First-principles data

## AuAg2Bi2 (Cmce), +2.4% biaxial strain in the (100) plane, other dimensions held
DFT (PBEsol) results
remark: doubtful
near-Fermi-level density of states (DOS, window half-width ≈ 0.2 eV): 0.427 states/eV per atom

## α-CTa2 (P-3m1)
DFT (LDA) results
near-Fermi-level density of states (DOS, window half-width ≈ 0.2 eV): 0.236 states/eV per atom
avg. Fermi velocity vF: 4.394 10⁵ m/s

## SiC (P3m1)
revPBE results
near-Fermi-level density of states (DOS, window half-width ≈ 0.2 eV): 0.169 states/eV per atom

## ScBiSb2Se6, isolated sheet
WC results
remark: doubtful
valence band maximum below the vacuum level: 5.86 eV

## zincblende ZnS
DFT (PBEsol) results
orientationally averaged electronic relative permittivity εr,∞: 6.079
long-wavelength refractive index n∞ averaged over polarisation directions: 2.466
birefringence (ne − no): 0.000
measured: electronic permittivity = 5.2 (sphalerite), refractive index = 2.35 (cubic, at 633 nm, bulk, mean index); ZnS (wurtzite, P63mc): size of the birefringence = 0.004 (single crystal, at 1400 nm)

## In2SeS (Pmn21)
PET-MAD-S 1.6 (machine-learned potential) results
remark: doubtful: it relaxed to a cell whose proportions differ from the given one's by over 8%
Hill shear modulus: 19.38 GPa
VRH Young's modulus: 47.61 GPa
Hill-averaged Poisson ratio: 0.229
polycrystalline longitudinal elastic wave velocity vl: 3.192 km/s
transverse elastic wave velocity in the polycrystal: 1.893 km/s
ΘD (elastic): 210.3 K

## Sc2LuAlO6 (R3, #146)
SevenNet-0 (machine-learned potential) results
E_form: -3.42 eV atom⁻¹

## RuV3O8 (Cmmm, #65), -1.5% uniaxial deformation along [001]
PET-OMat-S (machine-learned potential) results
remark: doubtful: it relaxed to a cell whose proportions differ from the given one's by over 8%
V/N: 10.4 Å^3/atom

## Li4FeF7 (F-43m, #216)
DFT (PBE) results
remark: without LO-TO splitting
ω_max(Γ): 641 1/cm

## ScCoTeSe (P3m1, #156)
PET-OMat-S (machine-learned potential) results
V/N: 21.0 Å^3/atom

## IrMn (Pm-3m, #221)
DFT (PBEsol) results
mass per unit volume: 15.17 g/cm3
⟨dNN⟩: 2.600 angstrom
a: 3.002 angstrom
mean bond length between the Mn site and its 8 nearest neighbours: 2.600 angstrom

## BaSb2 (P21/m), +3% uniaxial strain along [010], other dimensions held
PET-MAD-S 1.6 (machine-learned potential) results
ΔE vs. the undeformed cell: 5.284 meV atom⁻¹
σ_uniaxial (tensile > 0): 1.534 GPa

## GeCl2, isolated sheet
DFT (r2SCAN) results
conduction band minimum below the vacuum level: 4.20 eV

## MnCoNi4Al4 (P4mm), +3% biaxial strain in the (001) plane
DFT (PBE) results
near-Fermi-level density of states (DOS, window half-width ≈ 0.2 eV): 0.521 states/eV per atom
spin polarization near the Fermi level: -3.68 %
highest spin moment of any atom: 3.301 μ_B
ΔE vs. the undeformed cell: 11.05 meV atom⁻¹
mean in-plane normal stress in the tension-positive convention: 4.476 GPa

## AgPd6AuSn4 (C2/m, #12)
DFT (PBE) results
near-Fermi-level density of states (DOS, window half-width ≈ 0.4 eV): 0.332 states/eV per atom

## MnAl2B6 (C2/m, #12)
PW91 results
net magnetization: 0.26 Bohr magnetons per atom